Q: What does CCSD(T)//ωB97X-D3(BJ) give for Al(CH3)2Cl + CH3SH → Al(CH3S)(CH3)Cl + CH4 (gas-phase protonolysis)?
A: The ΔH_rxn at 298 K is -106.5 kJ/mol.

Q: What does PW6B95-D3(BJ)//ωB97X-D3(BJ) give for the gas-phase protolysis Ru(acac)2(CO)2 + CH3CH(CH3)OH → Ru(CH3CH(CH3)O)(acac)(CO)2 + Hacac (Hacac: acetylacetone (enol), acac: acetylacetonate) (remark: the same calculation in ωB97M-V missed its lab check on transition metals' reaction enthalpies)?
A: The ΔH_rxn at 298 K is 132.7 kJ/mol.